Cl adsorbed on clean Ag(100), coverage 12.0 nm⁻², 1.33 nm² cell
functional: r2SCAN+rVV10
remark: a rebuilt layer, which a real surface needn't reach
Bader charge before modification (mean), lifted surface Ag bonded to 3 added Cl: -0.02 e
mean net Bader charge after modification, lifted surface Ag atoms bonded to 3 added Cl atoms: 0.51 e
bond length d_avg before modification (unbroken backbonds to Ag neighbors, lifted surface Ag coordinated to 3 added Cl): 2.882 angstrom
average length of the intact Ag–Ag back bonds after surface modification, for a lifted surface Ag bonded to 3 added Cl: 2.987 angstrom

amorphous Ta2O5 with 4.7 OH per 100 Å² of surface, reaction [C2H3O2]* + Ru(tmm)(CO)3 → [C2H3O2]Ru(tmm)(CO)2* + CO (Ru(tmm)(CO)3 = tricarbonyl(trimethylenemethane)ruthenium) at a full inhibitor layer of acetic acid (bound by AcOH + OH* → C2H3O2* + H2O; 3.9 per nm²), less one molecule per cell,, 1.27 nm² cell, gas at 10 Pa
functional: transition-state theory on ωB97M-V//r2SCAN+rVV10
remark: not checked against measurements; from a constrained structure, not a true saddle; one patch of a glass that a learned potential made; the slab has a lower form; with estimated vibrations
Arrhenius activation energy Ea with the adsorbed state as initial state, T = 250 °C: 1.83 eV
log10 k_fwd (k_fwd in s⁻¹, adsorbed reactant) at 250 °C: -4.9
log kb (base 10, backward reaction, s⁻¹) at 250 °C: 7.3
log10 of the reaction probability per impingement at T = 250 °C: -11.9

a-In–Ga–Zn–O with cation ratio In:Ga:Zn = 1:3:2, 12 O atoms (those within 4 Å of the defect) at interstitial H (charge -1; as H on metal; nearest metals Zn at 1.8 Å, In at 1.8 Å, Ga at 2.6 Å, Zn at 2.9 Å and Zn at 3.0 Å)
functional: r²SCAN
remark: not checked against measurements; a learned potential made the glass; usually not the lowest form at this charge; without the cell's charged background, about 0.2 eV higher per unit of positive charge
average O 1s XPS binding-energy shift (initial-state approximation, referenced to the same atoms without the defect): -0.15 eV

pristine NiAl (110) facet, surface Al atom (bonded to 6 Ni and 4 Al, and to Cl of the adsorbate; level with the adsorbate-free surface's top heavy atom; one of 2 alike) beside reacted SiMe2Cl2 (split into C2H6ClSi (on Al and Ni) and Cl (on Al and Ni)), coverage 1.08 per nm²
functional: PBEsol ΔSCF on r2SCAN+rVV10 geometries
remark: its lab check passed, but had no case like this; its calibration, in a metal, may not carry over; other products may be lower
BE(Al 2p3/2) relative to the Fermi edge with single-line experimental calibration: 72.92 eV

gaseous NbCl5(PH3), name: pentachloro(phosphine)niobium
functional: PBE0-D3(BJ)//ωB97X-D3(BJ)
remark: not checked against measurements
IP_vert: 10.12 eV
EA (vertical): 2.58 eV
adiabatic electron affinity (EA_a): 2.96 eV
anion vertical detachment energy: 3.22 eV

H:Si0.5Ge0.5(100)-(2×1) with both atoms of every dimer singly H-terminated, C atom (in C5H11O2; bonded to H, 2 O and C) of reacted tBuCOOH (turned into C5H11O2 (with H from the slab, on Si)), coverage 0.82 per nm²
functional: r2SCAN on r2SCAN+rVV10 geometries
remark: one random arrangement of the alloy; other products may be lower
ground-state Bader charge of C: 1.05 e
Bader charge on C in the core-hole state, including the charge of the hole: -0.03 e
Bader electron gain ΔN of the adsorbate in response to core ionization (overestimates the transferred charge): 0.17

gas-phase reaction Ag(OEt) → AgH + MeCHO
functional: PBE0-D3(BJ)
magnitude of the imaginary frequency at the transition state: 865 cm⁻¹
RTS(C-H) for bond breaking: 1.493 angstrom
RTS(Ag-O) for bond breaking: 2.331 angstrom
forming Ag-H bond length in the transition state: 1.811 angstrom

SiH2Cl2(a) → SiH2Cl(a) + Cl(a) on the Si-terminated (112) face of the tetragonal polymorph of WSi2
functional: rev-vdW-DF2
remark: not checked against measurements
energy of reaction with all species adsorbed separately: -1.27 eV

surface reaction AlH3F* → AlH3* + F* on the Al-terminated γ-TiAl(110) surface
functional: optB88-vdW//rev-vdW-DF2
remark: this method puts whole depositions too far uphill; a bond is so stretched that an adsorbate may be little more than its pieces
energy of reaction with all species adsorbed separately: 0.76 eV

yttrium-doped wurtzite Al0.67Sc0.33N (8.33% of cation sites), (0001) film at -2% biaxial strain, one quasi-random Al28Sc16Y4N48 cell
functional: r2SCAN+rVV10
average effective coordination number of N: 3.7
average bond length of N: 1.956 angstrom

molybdenum (Im-3m, cubic), step edge parallel to [1-11] between (110) terraces, unreconstructed, one layer high, from the vicinal (5 4 -1) surface with terraces 11.5 Å wide
functional: r2SCAN+rVV10 on rescaled PBEsol geometries
remark: such dipoles came out smaller than the few measured ones
electric dipole moment of one repeat length of step (positive for work function change ΔΦ < 0): 0.169 D

Hf0.5Zr0.5O2:Ce (Pca2₁, Ce on 6.25% of cation sites), (111) film at 0% biaxial strain, one quasi-random Hf15Zr15Ce2O64 cell, uniform polarization reversal with the polar and spacer layers swapping roles
functional: r²SCAN
remark: the same calculation in r2SCAN+rVV10 missed its lab check; real films switch at far lower fields
ideal coercive field from the steepest point of the switching energy profile, forward: 12.2 MV/cm
intrinsic coercive field from the maximum slope of the switching path, backward: 11.4 MV/cm

low-density amorphous structure of InGaZnO4 at 5.53 grams per cubic centimetre, O atom (bonded to 2 In and 1 Zn; 1.51 Å from the defect) at interstitial H (charge +1; as a hydroxyl; nearest metals Ga at 2.3 Å, Ga at 2.3 Å, Zn at 2.5 Å, In at 2.9 Å and In at 3.0 Å)
functional: r²SCAN
remark: not checked against measurements; a learned potential made the glass; includes a lasting rearrangement of the glass; without the cell's charged background, about 0.2 eV higher per unit of positive charge; with the core hole its sign may differ
O 1s binding energy shift in the initial-state approximation, relative to the O mean in the pristine film: -0.06 eV
initial-state ΔBE(O 1s) vs. the same atom without the defect: 0.31 eV

a-In–Ga–Zn–O with cation ratio In:Ga:Zn = 3:2:1, O atom (neighbours Ga at 1.84 Å (which has 3 O), Zn at 1.93 Å (4 O), In at 2.15 Å (5 O); 3.18 Å from the defect) at an O vacancy (charge +1; the missing O was bonded to 2 In, 1 Ga and 1 Zn; nearest metals Ga at 2.0 Å, Zn at 2.5 Å, In at 2.7 Å, In at 3.1 Å and In at 3.6 Å)
functional: HSE06 on r2SCAN geometries
remark: a learned potential made the glass; it may ionize in a larger cell; this form is never the stable one in HSE06
integrated s spin density within the atom's PAW sphere: 0.008 electrons
p-projected spin density integrated over the atomic PAW sphere: 0.040 electrons

H2PO4⁻-promoted Si–O bond hydrolysis of the SiO2 cluster model Si(OH)F2-OSiH3 in water, 3 further explicit waters, etchant at 1 mol/L, associative path
functional: r2SCAN-D4/SMD//B3LYP-D4
remark: this method missed its lab check; in ωB97M-V/SMD it lies below a neighboring minimum, so is no barrier from that side
Gibbs free energy of TS3 (H transfer) relative to the separated reactants at 25 °C: 21.5 kJ mol⁻¹

CH2* on Si-terminated TiSi2(021) (C49 phase, cell with a < c < b)
functional: rev-vdW-DF2
adsorbate net charge from Bader charge analysis: -1.07 e
work function shift on adsorption at 1 adsorbate per 1.36 nm²: -0.06 eV
maximum harmonic vibrational wavenumber of the adsorbate: 3053 cm⁻¹

dimolybdenum carbide (Pbcn, orthorhombic), substitutional Cu on the Mo site
functional: optB86b-vdW on r2SCAN geometries
remark: not checked against measurements
Cu impurity formation energy, referenced to bulk Cu and bulk Mo: 1.74 eV

niobium mononitride (P-6m2, hexagonal), Co diffusion by exchange with a vacancy, on Nb's site, paired with a vacancy of Nb, rich limits set by the pure elements or spontaneous vacancies, ignoring other compounds
functional: RPBE on r2SCAN geometries
remark: the same calculation in r2SCAN missed its lab check; diffusion in real samples may be far faster
activation energy of diffusion with equilibrium vacancies, Nb-rich: 4.93 eV
activation energy of diffusion with equilibrium vacancies, N-rich: 3.02 eV

Hg7K2 (P-3m1, trigonal), r2SCAN structure
functional: HSE
(ρ₀λ)_a, constant mean free path: 22.4 ×10⁻¹⁶ Ω m²
ρλ along the c axis at constant λ: 23.9 ×10⁻¹⁶ Ω m²
constant-mean-free-path ρλ (harmonic mean over the three principal axes): 22.9 ×10⁻¹⁶ Ω m²

aluminum (Fm-3m, cubic), hop of a single Nb impurity into an adjacent Al vacancy, 2.83 Å jump with fractional vector 0, 0.5, 0.5
functional: RPBE + a wind-force scattering model
remark: the same calculation in r2SCAN missed its lab check
K (= Z*w·ρ, j ∥ jump direction, negative along the electron flow): -1229 μΩ-cm

BN monolayer on a polar single-layer CuInP2Se6 substrate, √7×√7 on 1×1 cells, rotated by 19°, the polar layer strained to fit, the polar layer's dipole away from BN, which lies on its side without the Cu
functional: HSE06 on r2SCAN+rVV10 geometries
remark: not checked against measurements
calculated Eg: 1.75 eV

gas-phase dissociative electron attachment e⁻ + GeH2Et2 → GeHEt2 + H⁻
functional: r2SCAN-D4//ωB97X-D3(BJ)
remark: not checked against measurements
reaction threshold energy from thermochemistry at 0 K: 2.80 eV

amorphous Al2O3 with 7.2 OH per 100 Å² of surface, (dimethylamino)dimethyl(octyl)silane adsorbed, 2.22 nm² cell
functional: transition-state theory on optB88-vdW//r2SCAN+rVV10
remark: not checked against measurements; crowded by its periodic images; one patch of a glass that a learned potential made; the slab has a lower form
Arrhenius activation energy for molecular desorption (250 °C): 1.84 eV
log10[k_des,mol (s⁻¹)] at 150 °C: 0.7
log10[k_des,mol (s⁻¹)] at 250 °C: 4.9
log10[k_des,mol (s⁻¹)] at 350 °C: 7.7
log10[k_des,mol (s⁻¹)] at 450 °C: 9.7

4H-SiC(0001), with one H on each top Si atom, after adsorbing 1.0 O per nm², reaction O(g) → O(surface), 0.98 nm² cell
functional: RPBE//r2SCAN+rVV10
remark: r2SCAN+rVV10 missed its lab check on metals; on the hexagonally stacked one of this polytype's two terraces
ΔEr averaged over coverage from 0 to this value: -5.86 eV